Computed values

At the r²SCAN+rVV10//rev-vdW-DF2 level, CH3 adsorbed at Ru(0001) with 1.9 nm⁻² of pre-adsorbed chd (1.59 nm² cell, chd: 1,3-cyclohexadiene) (remark: the same calculation in rev-vdW-DF2 missed its lab check on clean surfaces; the clean surface's cell may differ in width) shows a change in adsorption energy from the clean surface (positive if weaker) of 0.21 eV.